LDA gives a (010)-oriented Ag2Cu3In surface in Cm, monoclinic (6.1 Å thick) a work function Φ of 4.55 eV.